Simulation summary

monolayer InSe on a polar monolayer of α-In2Se3-type Al2Te3, 1×1 on 1×1 cells, the polar layer strained to fit, as the polar layer's dipole switches from away from InSe to toward it | rev-vdW-DF2 (remark: not checked against measurements; rough, as the gap is nearly or fully closed; sensitive to the choice of valence shells) | energy difference per unit area (final minus initial): 0.44 meV/Å²